formula, case, functional, remark, infrared intensity per cell for polarization perpendicular to the surface [km/mol]
α-cristobalite SiO2(101) with 4.9 single silanols per nm², "band of the O-H stretch of weakly hydrogen-bonded OH bonded to Si (2 modes per cell) at the reacting site before the step O-H* + SiPh(OMe)3 → O-SiPh(OMe)2* + MeOH, 1.6 nm² cell", rev-vdW-DF2, not checked against measurements, 34